Q: What does rVV10 give for SnGeSe3 (P21/c)?
A: The formation energy is -0.32 eV per atom.

Task: estimate the GGA-PBEsol result for Mo2NiB2 (Immm).
Answer: formation energy -0.55 eV per atom

Q: What does N12 give for Mn5Ga (Cmmm)?
A: The formation energy is -0.14 eV per atom.

Q: What does MACE-MPA-0 (machine-learned potential) give for CuK4O2RbS (P4/mmm)?
A: The formation energy is -1.11 eV per atom.